Computed values

Ga2 Hf1 Zr2 (P4/mbm) by r2SCAN → elastic stiffness c44 100.7 GPa, Poisson's ratio from the Hill-averaged bulk and shear moduli 0.237, longitudinal wave speed cL in a polycrystal 5.178 km s⁻¹, speed of sound (shear waves, polycrystal) 3.040 km s⁻¹, Debye temperature (elastic) 371.7 K
Sr2Pt4NiGe3 (P-4m2) by MACE-MPA-0 (machine-learned potential) → elastic stiffness c44 23.88 GPa, Poisson's ratio from the Hill-averaged bulk and shear moduli 0.419
Ga1 S3 Se4 Y8 (R-3m) by PET-OMAD-S (machine-learned potential) → elastic stiffness c44 64.23 GPa, Poisson's ratio from the Hill-averaged bulk and shear moduli 0.302
ordered BeSe0.5Te0.5 (I-42d) by SevenNet-l3i5 (machine-learned potential) → elastic stiffness c44 44.37 GPa, Poisson's ratio from the Hill-averaged bulk and shear moduli 0.243, longitudinal wave speed cL in a polycrystal 4.733 km s⁻¹, speed of sound (shear waves, polycrystal) 2.759 km s⁻¹, Debye temperature (elastic) 334.3 K